Computed values

| Crystal | Space group | Theory | Remark | me* [mₑ] |
|---|---|---|---|---|
| monoclinic Bi2ScSbSe2Te4 | Pm, monoclinic | HSE06+D3(BJ) | - | 0.24 |
| tetragonal NbCaNO2 | P4mm, tetragonal | TASK | doubtful | 0.69 |
| antiperovskite lithium oxide bromide | - | WC | doubtful | 0.40 |
| orthorhombic gallium orthotantalate | Cmmm, orthorhombic | HSE | - | 0.65 |
| tetragonal Sc3CuP2Te2 | P-4m2, tetragonal | GGA-PBEsol | doubtful: the gap is so narrow that the bands may be inverted | 0.86 |
| tetragonal GaSr2O3H | I4mm, tetragonal | r²SCAN | - | 0.45 |
| rhombohedral In2Zn2O5 | R3m, rhombohedral | SCAN+rVV10 | - | 0.18 |
| triclinic SnIn2S5 | P1, triclinic | DFT-LDA | - | 0.20 |